First-principles data

Ag2CdSnSe4 (space group I-42m), holes by HSE06 + spin-orbit coupling → highest power factor over relaxation time (300 K) 9.7 ×10¹⁰ W/(m K² s), highest power factor over relaxation time (600 K) 35 ×10¹⁰ W/(m K² s), highest power factor over relaxation time (900 K) 60 ×10¹⁰ W/(m K² s)
Ag2CdSiTe2Se2 (space group C2, #5), mobile electrons by r2SCAN + spin-orbit coupling (remark: The undoped crystal's own electrons and holes change the coefficient by 10 μV/K or more up to 10¹⁸ per cm³ at 900 K, and the second set's often at heavier doping and lower temperature too. Those values hang on the gap, and on giving electrons and holes the same relaxation time. r2SCAN usually makes a gap too narrow. HSE06 gives these bands a gap of 1.18 eV) → Seebeck coefficient at 900 K (doping 1e+18 per cm³) -356 μV/K, Seebeck coefficient at 900 K (doping 1e+19 per cm³) -202 μV/K, Seebeck coefficient at 900 K (doping 1e+20 per cm³) -108 μV/K